{"formula": "Ir2Al9", "sg": "P21/c", "xc": "DFT (r2SCAN)", "wavelength at the reflectance minimum [nm]": 560, "reflectance at the dip [%]": 54}
{"formula": "SrCaMnTiO6", "sg": "Pma2", "xc": "r2SCAN+U", "largest sphere-integrated spin magnetic moment [Bohr magnetons]": 2.53, "min E(other magnetic orders) − min E(altermagnetic orders) [meV per magnetic atom]": -0.2}
{"formula": "Ca2Pd3As2", "sg": "C2/m", "xc": "DFT (r2SCAN)", "absolute value of the nuclear quadrupole coupling constant of arsenic [MHz]": 78.3, "highest pure quadrupole resonance frequency of arsenic [MHz]": 40.1}
{"formula": "RbThSe2F", "sg": "P21/m", "xc": "r2SCAN+rVV10", "atomic volume [Å3/atom]": 30.6}
{"formula": "Zr4ZnAl", "sg": "I422", "xc": "DFT (r2SCAN)", "mean Zr Bader volume [Å3]": 19.9, "mean Zn Bader volume [Å3]": 22.3, "mean Al Bader volume [Å3]": 19.7}
{"formula": "CsTl2MoCl8", "sg": "P2/m", "xc": "r2SCAN+U+rVV10", "electron effective mass along [101] [mₑ]": 0.85, "me*[010] [mₑ]": 1.9}
{"formula": "Sr2BiInO6", "sg": "P21/c", "xc": "DFT (r2SCAN)", "electron occupation of the 5p subshell per indium atom": 0.7, "centre of gravity of the occupied In 5p states with respect to the top of the valence band [eV]": -2.68, "electron occupation of the 2p subshell per oxygen atom": 5.1, "centre of gravity of the occupied O 2p states with respect to the top of the valence band [eV]": -1.36}
{"formula": "La3Ag2Zn", "sg": "P4/mmm", "xc": "DFT (r2SCAN)", "atomic volume [Å3/atom]": 27.3}
{"formula": "Na2NiPdF8", "sg": "Cmmm", "xc": "hybrid DFT (HSE06)", "computed bandgap [eV]": 2.48}
{"formula": "Ba8Pd3Au", "sg": "R-3m", "xc": "r2SCAN+rVV10", "log-log slope of magnetic moment versus volume": -1.82, "bulk modulus of elasticity [GPa]": 12.8}
{"formula": "Sr2AgAu3As4", "sg": "P-4m2", "xc": "DFT (r2SCAN)", "DOS at EF [per eV per atom]": 0.36}
{"formula": "Sr2MgWO6", "sg": "C2/m", "xc": "r2SCAN+SOC", "VB spin splitting [meV]": 0.00, "valence-band spin-splitting coefficient α [eV Å]": 0.00, "CB spin splitting [meV]": 0.00, "coefficient α of the linear-in-k spin splitting in the conduction band [eV Å]": 0.00}